SiGe8C (space group R3m) / PBEsol / mean density of states in a window of roughly ±0.2 eV centred on EF: 0.071 states/eV per atom
YPd2Ge2 (space group I4/mmm), ε = +1% along [100], all other strain components zero / vdW-DF3-opt1 / mean density of states in a window of roughly ±0.2 eV centred on EF: 0.517 states/eV per atom